Computed values

Mg cluster with 4 atoms on Ru(0001), most stable three-dimensional or standing geometry / r²SCAN+rVV10 / shortest Mg-Mg distance in the cluster 3.05 angstrom / d_min to surface Ru 2.58 angstrom / cluster net charge from Bader analysis 3.16 e / Hirshfeld net spin population N↑ − N↓ of the cluster 0.5 μB / adhesion energy from a single-point free-cluster reference at the supported geometry (positive if bound) 6.99 eV